DFT results

crystal & case & method & result \\
\hline
cerium-doped o-HfO2 (Pbcn), dopant content 6.25% of cation sites & epitaxially strained to the (001) plane of the polar phase at -2% biaxial strain, in its own lowest-energy orientation, single Hf30Ce2O64 SQS & r²SCAN+rVV10 & Q_Bader(Ce), mean 2.44 e; Q_Bader(Hf), mean 2.73 e; Q_Bader(O), mean -1.36 e \\
monoclinic (P21/c) ZrO2 with Ce on 6.25% of the cation sites, with the dopants filling adjacent cation planes in turn, normal to the polar phase's b axis & stress-free, Zr30Ce2O64 cell & r²SCAN+rVV10 & Q_Bader(Ce), mean 2.41 e; Q_Bader(Zr), mean 2.68 e; Q_Bader(O), mean -1.33 e \\